Simulation summary

formula & symmetry & theory & E$_f$ [eV/atom] \\
\hline
cubic NiAuTe & No. 216 & RPA@r²SCAN & 0.01 \\
orthorhombic ordered Al$_{0.6}$Ga$_{0.4}$P$_{0.2}$As$_{0.8}$ & No. 44 & DFT (PBEsol) & -0.41 \\
trigonal ordered Sn$_{0.125}$Ge$_{0.125}$Si$_{0.75}$ & No. 156 & DFT (PBEsol) & 0.09 \\
tetragonal LaTi$_2$Zn & No. 99 & DFT (r2SCAN) & 0.01 \\
rhombohedral ordered InAs$_{0.25}$Sb$_{0.75}$ & No. 160 & MACE-MPA-0 (machine-learned potential) & -0.14 \\
Mg2AuZn3 & R-3m & PET-OMat-S (machine-learned potential) & -0.28 \\
orthorhombic Hf$_2$ZrAu$_3$Ag$_3$Zn$_3$ & No. 44 & DFT (PBEsol) & -0.30 \\
BaOCl & C2/m & r²SCAN+D3(BJ) & -2.52 \\